compound & space group & case & theory & remark & isotropic hyperfine parameter a(⁶⁹Ga) [MHz] & axial hyperfine coupling constant b of ⁶⁹Ga (with A∥ = a + 2b) [MHz] \\
\hline
monoclinic Ga$_{2}$O$_{3}$ & - & Li–Fe complex (Li$_\text{i}$–Fe$_\text{Ga}$), charge +1, spin 5/2, on the Ga site with 6 O at a mean 2.00 Å, about C1 symmetry, nucleus: Ga with 4 O at 1.83 to 1.86 Å, 3.3 Å from the atom with the most spin & DD-PBE0 on HSE06 geometries & the isotropic part lacks core polarization & 5.16 & 0.79 \\
wurtzite GaN & P6$_{3}$mc & Fe–F complex (Fe$_\text{Ga}$–F$_\text{N}$), charge +1, spin 2, about Cs symmetry, nucleus: Ga with 4 N at 1.91 to 1.96 Å, 3.22 Å from the atom with the most spin, mean of 2 alike & HSE06 & the isotropic part lacks core polarization & 15.3 & 1.10 \\
zinc-blende GaAs & F-43m & Sn on Ga's site next to a vacancy of As, charge +1, spin 1/2, about Cs symmetry, nucleus: Ga with 4 As at 2.45 to 2.46 Å, 7.85 Å from the atom with the most spin & r2SCAN on HSE06 geometries & this charge is never the stable one; the isotropic part lacks core polarization; in a test radical the isotropic part was over 25% off the all-electron value & 98.2 & 6.30 \\